{"compound": "hydroxyl-covered wurtzite-type ZnO(0001) bearing 5.6 bridge-bonded OH groups per square nanometer", "system": "surface Zn atom (bonded to 4 O; 1.3 Å below the adsorbate-free surface's top heavy atom; one of 3 alike) beside intact adsorbed Hf(NMe2)4, adsorption density 0.92 nm⁻²", "method": "r2SCAN ΔSCF on r2SCAN+rVV10 geometries", "remark": "its lab check passed, but had no case like this; the slab has an unscreened polarization field; a bond of the surface opens; less sure, as electrons probably drifted into a level that the hole pulls down", "final-state contribution to the Zn 2p3/2 core-level shift relative to the substrate peak [eV]": 0.18}